Ir2VTe2 (Pnma) was studied in r²SCAN+rVV10, where its calculated band gap equals 0.00 eV.

The (114) surface of Ba16Ag8Sc7AlO32 (I4/mmm) was studied in DFT-r2SCAN (remark: may be polar), where its surface energy equals 1.01 J/m².